With PET-MAD-S 1.6 (machine-learned potential), we obtain for Ti7Pb (I4/mmm, tetragonal) a G_Hill of 32.24 GPa, a Young's modulus (Voigt–Reuss–Hill average) of 86.44 GPa, an elastic stiffness coefficient c11 of 104.3 GPa, an elastic stiffness coefficient c12 of 85.03 GPa, an elastic stiffness coefficient c13 of 78.12 GPa and an elastic stiffness coefficient c33 of 124.2 GPa.
Calculations on BaZnCdGa2 (Imm2) with PET-OMAD-S (machine-learned potential) yield a G_Hill of 24.54 GPa, a Young's modulus (Voigt–Reuss–Hill average) of 62.90 GPa, a ν (Hill average) of 0.281, a longitudinal wave speed cL in a polycrystal of 3.486 km s⁻¹, a transverse acoustic velocity vT in polycrystalline form of 1.922 km s⁻¹ and a θD from elastic constants of 225.1 K.
With PET-OMat-S (machine-learned potential), we obtain for Ba2Na2Te2Se (C2/m, monoclinic) a G_Hill of 12.44 GPa, a Young's modulus (Voigt–Reuss–Hill average) of 31.35 GPa, a ν (Hill average) of 0.260, a longitudinal wave speed cL in a polycrystal of 3.096 km s⁻¹, a transverse acoustic velocity vT in polycrystalline form of 1.764 km s⁻¹ and a θD from elastic constants of 172.4 K.
Calculations on Ga5Al2Sb7 (I-4m2, tetragonal) with PET-MAD-S 1.6+D3(BJ) (machine-learned potential) yield a G_Hill of 28.12 GPa, a Young's modulus (Voigt–Reuss–Hill average) of 71.44 GPa, an elastic stiffness coefficient c11 of 95.35 GPa, an elastic stiffness coefficient c12 of 20.69 GPa, an elastic stiffness coefficient c13 of 39.49 GPa and an elastic stiffness coefficient c33 of 76.65 GPa.
Calculations on Ag2CuAl3 (P4/mmm, tetragonal) (fixed Rh2CuAl3 cell) with SevenNet-l3i5 (machine-learned potential) yield a G_Hill of 27.29 GPa, a Young's modulus (Voigt–Reuss–Hill average) of 77.98 GPa, an elastic stiffness coefficient c11 of 182.7 GPa, an elastic stiffness coefficient c12 of 175.7 GPa, an elastic stiffness coefficient c13 of 182.3 GPa and an elastic stiffness coefficient c33 of 224.1 GPa.
Calculations on Al2S3 (dialuminum trisulfide) (I41md, tetragonal) with PET-OMAD-S (machine-learned potential) yield a G_Hill of 21.11 GPa, a Young's modulus (Voigt–Reuss–Hill average) of 51.54 GPa, an elastic stiffness coefficient c11 of 76.30 GPa, an elastic stiffness coefficient c12 of 14.07 GPa, an elastic stiffness coefficient c13 of 12.75 GPa and an elastic stiffness coefficient c33 of 50.34 GPa.
With PBEsol, we obtain for SrAg2S2 (I4/mmm, tetragonal) a G_Hill of 19.19 GPa, a Young's modulus (Voigt–Reuss–Hill average) of 52.69 GPa, an elastic stiffness coefficient c11 of 116.1 GPa, an elastic stiffness coefficient c12 of 49.12 GPa and an elastic stiffness coefficient c13 of 44.30 GPa.
Calculations on RbRhS2 (R-3m, rhombohedral) with PBEsol yield a G_Hill of 39.25 GPa, a Young's modulus (Voigt–Reuss–Hill average) of 99.71 GPa, an elastic stiffness coefficient c11 of 154.2 GPa, an elastic stiffness coefficient c12 of 47.32 GPa and an elastic stiffness coefficient c13 of 43.54 GPa.
Calculations on ordered MnCo2Si0.5Ge0.5 (P4/mmm, tetragonal) with MACE-MPA-0 (machine-learned potential) yield a G_Hill of 94.87 GPa, a Young's modulus (Voigt–Reuss–Hill average) of 244.8 GPa, an elastic stiffness coefficient c11 of 354.3 GPa, an elastic stiffness coefficient c12 of 63.27 GPa, an elastic stiffness coefficient c13 of 163.6 GPa and an elastic stiffness coefficient c33 of 259.3 GPa.
Calculations on UAgSb2 (P4/nmm) with PET-OMat-S (machine-learned potential) yield a G_Hill of 36.82 GPa, a Young's modulus (Voigt–Reuss–Hill average) of 93.88 GPa, an elastic stiffness coefficient c11 of 112.7 GPa, an elastic stiffness coefficient c12 of 66.04 GPa, an elastic stiffness coefficient c13 of 48.19 GPa and an elastic stiffness coefficient c33 of 87.23 GPa.
With MACE-MPA-0 (machine-learned potential), we obtain for Co4Ru3Al (Cm) a G_Hill of 75.10 GPa, a Young's modulus (Voigt–Reuss–Hill average) of 202.5 GPa, a ν (Hill average) of 0.348, a longitudinal wave speed cL in a polycrystal of 5.830 km s⁻¹, a transverse acoustic velocity vT in polycrystalline form of 2.812 km s⁻¹ and a θD from elastic constants of 406.9 K.
Calculations on Ta6NiAl (Pm-3, cubic) with PET-OMat-S (machine-learned potential) yield a G_Hill of 80.96 GPa, a Young's modulus (Voigt–Reuss–Hill average) of 210.2 GPa, an elastic stiffness coefficient c11 of 347.6 GPa, an elastic stiffness coefficient c12 of 86.59 GPa, an elastic stiffness coefficient c44 of 58.22 GPa and a ν (Hill average) of 0.298.